Within DFT-r2SCAN, Sc4ZrTaCo6 [No. 139] is found to have an elastic tensor component C13 of 65.15 GPa, an elastic tensor component C33 of 224.1 GPa, an elastic tensor component C44 of 68.65 GPa, a maximum spin magnetic moment on a single atom of 1.256 μ_B, a ν (Hill average) of 0.249 and an aggregate compressional wave velocity VP of 5.565 km/s.